RPBE ΔSCF on r2SCAN+rVV10 geometries predicts that a C atom (bonded to H and 2 C, and to Ir of the surface; one of 3 alike) of intact adsorbed HfCp(NMe2)3 on adsorbate-free Ir (111) facet (adsorbed at a surface density of 0.98 × 10¹⁴ per cm²) (remark: not checked against measurements; partly dissociated, with a bond stretched by over 18%) has a core-level C 1s binding-energy shift (relative to C bonded to H, 2 C and Hf in gaseous HfCp(NMe2)3, after adding the adsorbate-free surface's work function) of -0.77 eV. binary-encounter-Bethe (BEB) theory on Hartree-Fock orbitals with an ωB97M-V threshold predicts that gaseous SnCl2(SMe2) (name: dichloro(dimethyl sulfide)tin) (remark: this method missed its lab check) has a peak electron-impact total ionization cross section (TICS) of 19.4 Å². HSE06 predicts that a Cu interstitial next to a N dopant on an O site in α-aluminum(III) oxide in R-3c (charge +1, spin 1/2, about C1 symmetry, nucleus: O with 4 Al at 1.91 to 2.08 Å and 1 Cu at 1.96 Å, 1.96 Å from the atom with the most spin) has a p-projected spin magnetization within the atom's PAW sphere of 0.046 electrons. PBEsol predicts that the band of the Si-O stretch of OH bonded to Si (the lower in wavenumber of 2 such; one mode per cell) at the reacting site before the step O-SiHCl2* + H2O → O-SiHCl(OH)* + HCl (earlier: SiHCl3 binds at O-H and loses Cl as HCl) on amorphous SiO2 with 4.1 OH per nm² (1.5 nm² cell) (remark: one small patch, and a learned potential made the glass) has a mean internuclear distance r of the bonds taking part in the stretch of 1.638 Å. rev-vdW-DF2//r2SCAN+rVV10 predicts that the etch step (*Si)2SiI2 → the surface without it + SiI2(g) (SiI2 leaving; once the site has reacted with 1 HI) on Si(111) with a single hydrogen atom chemisorbed on each first-layer silicon atom (lateral cell size: 1.15 nm²) (remark: r2SCAN+rVV10 missed its lab check on desorption; the product is barely a minimum) has an E_des of the gaseous product of 0.59 eV. HSE06 gives a N-site vacancy next to a Be dopant on a B site in h-boron nitride in P6₃/mmc (at the measured lattice, charge -1, spin 1/2, about C2v symmetry, nucleus: N with 3 B at 1.43 to 1.47 Å, 1.47 Å from the atom with the most spin, mean of 2 alike) a p-projected spin magnetization within the atom's PAW sphere of -0.005 electrons. HSE06 predicts that interstitial O atom in the vicinity of the a-Al₂O₃/a-SiO₂ interface (5.5 Å from interface 2 in a-Al₂O₃, bonded to 1 O for q = +2 and to 2 Al for q = -2) (remark: one site in one model; the defect moves or rebonds away from this site; its depth differs with its charge) has a net spin moment, q = -2 of 0.00 Bohr magnetons, an O–Al bond length, the shortest bond of the O atom, in charge state -2 of 1.671 Å and a q_IAO(O), charge state -2 of -0.94 e. r2SCAN on r2SCAN+rVV10 geometries predicts that a surface Ti atom (bonded to 5 Si, and to Br of the adsorbate; 0.1 Å above the adsorbate-free surface's top heavy atom) beside adsorbed atomic Br on bare, unpassivated (001) surface of the C54 polymorph of TiSi₂ (adsorbed at a surface density of 0.64 × 10¹⁴ per cm²) (remark: the thin slab distorts; the surface is metastable, as it has a lower form; includes a rearrangement of the slab; a bond of the surface opens) has a Q_Bader of Ti (ground state) of 1.26 e and a Bader charge on Ti in the core-hole state, including the charge of the hole of 0.85 e.